DFT results

When rhombohedral Ac1 Cs2 F12 Zn3 (space group R-3m, No. 166) is calculated with DFT-r2SCAN, the Fermi-level density of states g(E<sub>F</sub>) in the presence of SOC is 0.41 per eV per atom.

We ran DFT-r2SCAN on orthorhombic Ca1 Ga2 Mg1 Pt1 (space group Imm2, No. 44) and found that its Fermi-level density of states g(E<sub>F</sub>) in the presence of SOC is 0.51 per eV per atom.

We ran DFT-r2SCAN on orthorhombic Ga3 Pt1 V12 (space group Pmmm, No. 47) and found that its Fermi-level density of states g(E<sub>F</sub>) in the presence of SOC is 1.02 per eV per atom.

We ran DFT-r2SCAN on hexagonal B4 Hf1 Mn1 (space group P6/mmm, No. 191) and found that its Fermi-level density of states g(E<sub>F</sub>) in the presence of SOC is 0.12 per eV per atom and its E<sub>coh</sub> with spin-orbit coupling is 6.34 eV/atom.

We ran DFT-r2SCAN on monoclinic Bi1 P2 Pd8 (space group C2/m, No. 12) and found that its Fermi-level density of states g(E<sub>F</sub>) in the presence of SOC is 0.38 per eV per atom.

We ran DFT-r2SCAN on tetragonal Pt3 Sn4 Y2 Zn1 (space group P-4m2, No. 115) and found that its Fermi-level density of states g(E<sub>F</sub>) in the presence of SOC is 0.38 per eV per atom.

When tetragonal Ga1 Ge2 Sn1 (space group I-42d, No. 122) is calculated with DFT-r2SCAN, the Fermi-level density of states g(E<sub>F</sub>) in the presence of SOC is 0.46 per eV per atom.

We ran r2SCAN+rVV10 on AuSbTe2 (space group R-3m) and found that its Fermi-level density of states g(E<sub>F</sub>) in the presence of SOC is 0.33 per eV per atom.